Simulation summary

4H-SiC, Mg replacing Si (Mg(Si)), 4H polytype, charge 0, spin 1, on the quasi-cubic site of Si, about Cs symmetry, nucleus: Si with 4 C at 1.85 to 1.89 Å, 1.85 Å from the atom with the most spin, mean of 2 alike | hybrid DFT (HSE06) (remark: the isotropic part lacks core polarization) | principal ²⁹Si hyperfine value (smallest in size) 13.2 MHz | principal ²⁹Si hyperfine value (middle in size) 14.1 MHz | principal ²⁹Si hyperfine value (largest in size) 14.7 MHz
beta-Si3N4, C–H defect pair (C(Si)–H(i)), charge 0, spin 1/2, about Cs symmetry, nucleus: Si with 4 N at 1.72 to 1.77 Å, 2.79 Å from the atom with the most spin, mean of 2 alike | hybrid DFT (HSE06) (remark: this charge is never the stable one; the isotropic part lacks core polarization) | principal ²⁹Si hyperfine value (smallest in size) -0.94 MHz | principal ²⁹Si hyperfine value (middle in size) -1.62 MHz | principal ²⁹Si hyperfine value (largest in size) -4.61 MHz
alpha-quartz SiO2, Mg–N defect pair (Mg(Si)–N(O)), charge 0, spin 1/2, about C1 symmetry, nucleus: Si with 3 O at 1.59 to 1.62 Å and 1 N at 1.79 Å, 1.79 Å from the atom with the most spin | hybrid DFT (HSE06) (remark: the isotropic part lacks core polarization) | principal ²⁹Si hyperfine value (smallest in size) 30.5 MHz | principal ²⁹Si hyperfine value (middle in size) 34.3 MHz | principal ²⁹Si hyperfine value (largest in size) 34.7 MHz
zinc blende Si0.5Ge0.5, Cu replacing Si (Cu(Si)), an ordered alloy, charge -2, spin 1/2, about Cs symmetry, nucleus: Si with 4 Ge at 2.41 Å, 2.41 Å from the atom with the most spin, mean of 2 alike | hybrid DFT (HSE06) (remark: the isotropic part lacks core polarization) | principal ²⁹Si hyperfine value (smallest in size) -10.5 MHz | principal ²⁹Si hyperfine value (middle in size) -11.8 MHz | principal ²⁹Si hyperfine value (largest in size) -20.9 MHz